r2SCAN+rVV10 gives Co adatom on a free-standing graphene monolayer with one missing C atom (remark: this method missed its lab check) a binding energy (at its deepest site, against the free atom, positive if bound) of 7.18 eV, an energy relative to the free atom (at the transition state for passing through) of -4.40 eV, an energy relative to bulk Co (at its deepest site) of -2.28 eV, an energy relative to bulk Co (at the transition state for passing through) of 0.50 eV, an energy relative to an adatom on the pristine sheet (at its deepest site) of -6.35 eV and an energy relative to an adatom on the pristine sheet (at the transition state for passing through) of -3.57 eV.
PBEsol gives polar orthorhombic (Pca21) Hf0.5Zr0.5O2 with Al on 12.5% of the cation sites and F on 6.25% of the anion sites (stress-free, one quasi-random Hf14Zr14Al4O60F4 cell, uniform polarization reversal with oxygen crossing the cation planes, through Pbcm) (remark: not checked against measurements; a more distorted form of the stress-free polar phase is lower) a switching barrier of 148.3 meV per formula unit, an energy of the reversed state relative to the start, with the dopants left in place of 16.5 meV per formula unit and a spontaneous polarization (half the charge switched along c) of 79.5 μC/cm².